Calculations on cubic CoSbS (space group #198) with r²SCAN+rVV10 yield a decomposition energy ΔEd (compound minus competing phases) of 17 meV/atom.
With r²SCAN+rVV10, we obtain for tetragonal KPt2In2 (space group #139) a decomposition energy ΔEd (compound minus competing phases) of 66 meV/atom and a DOS at the Fermi level of 0.50 per eV per atom.
Calculations on rhombohedral TlAuO2 (space group #166) with r2SCAN (remark: with spin-orbit coupling) yield a decomposition energy ΔEd (compound minus competing phases) of 54 meV/atom.
With r²SCANh, we obtain for Bi24InGa7O48 (space group Cm) (remark: with spin-orbit coupling) a decomposition energy ΔEd (compound minus competing phases) of 92 meV/atom.
With r2SCAN, we obtain for tetragonal MnFeSn4 (space group #97) (remark: with spin-orbit coupling) a decomposition energy ΔEd (compound minus competing phases) of 92 meV/atom.
Calculations on Sr3PtBi2 (space group Pnma) with r²SCAN+rVV10 (remark: with spin-orbit coupling) yield a decomposition energy ΔEd (compound minus competing phases) of 54 meV/atom.
Calculations on L21 Au2ZrIn with r2SCAN (remark: with spin-orbit coupling) yield a decomposition energy ΔEd (compound minus competing phases) of 39 meV/atom.
With r2SCAN, we obtain for MnFe8 (space group I4/mmm) a decomposition energy ΔEd (compound minus competing phases) of 37 meV/atom and a cohesion energy of 4.47 eV atom⁻¹.
Calculations on rhombohedral ScGa3S6 (space group #148) with r2SCAN yield a decomposition energy ΔEd (compound minus competing phases) of 138 meV/atom.
With r²SCAN+rVV10, we obtain for tetragonal BaCuAgBiSb (space group #129) (remark: with spin-orbit coupling) a decomposition energy ΔEd (compound minus competing phases) of 53 meV/atom.
Calculations on orthorhombic ScTe5 (space group #63) with r2SCAN yield a decomposition energy ΔEd (compound minus competing phases) of 53 meV/atom.
With r2SCAN, we obtain for Mg36CoIr17 (space group P4/mmm) (remark: with spin-orbit coupling) a decomposition energy ΔEd (compound minus competing phases) of 41 meV/atom.